A P atom (bonded to 3 Si and Co of the surface) of reacted PCl3 (split into P (on Co and Si), 2 × Cl (on Si) and Cl (on Co and Si)) on CoSi$_{2}$(111) without adsorbates, its outer trilayer consisting of one Co plane between two Si planes (adsorption density 0.91 nm⁻²) was studied in r²SCAN+rVV10 (remark: other products may be lower), where its min. P-Si bond length (to surface) equals 2.37 Å, its largest P(adsorbate)–Si(surface) bond distance equals 2.49 Å, its interatomic distance of the P-Co bond (adsorbate to substrate) equals 2.38 Å and its height above the topmost non-hydrogen atom of the adsorbate-free surface equals -0.2 Å.